Computed values

Crystal	Space group	System	Functional	Remark	Result
GeYZr	-	(100) slab, film thickness ~8 Å, plane indexed on the ordered lattice	PBEsol	-	D(E) averaged from about 0.2 eV below to about 0.2 eV above EF 1.041 states/eV per atom
Sn3S4Se2	C2/m	sheet, 2 layers	GLLB-SC	doubtful	CBM effective mass 0.37 m_e
AlLa₂Mg	P4/mmm, tetragonal	neutral La_Al, periodic cell with 32 atoms	HSE06	-	D(E) averaged from about 0.4 eV below to about 0.4 eV above EF 0.672 states/eV per atom
Al₄O₁₂Sc₃Y	Pm, monoclinic	-	PBEsol	-	V/N 9.5 Å³/atom
Al₄Ir₂NiPt	P4mm, tetragonal	Co_Ir (8-fold site), on 1 of 8 sublattice sites	OFR2	doubtful: it includes the strain energy of another functional's geometry	energy of substitution 0.77 eV
AlCu₅Pt₄(100)	P-1, triclinic	film 8.4 angstroms in thickness	HSEsol	-	D(E) averaged from about 0.2 eV below to about 0.2 eV above EF 0.244 states/eV per atom
CuSc₂Si₃	Fmmm, orthorhombic	Lu_Sc (next to 2 Cu and 10 Si), on 1 of 12 sublattice sites	r2SCAN	-	energy of substitution -0.12 eV
CuGa₂Te₄	I-42m, tetragonal	-	PBEsol	-	formation energy from the elements -0.20 eV per atom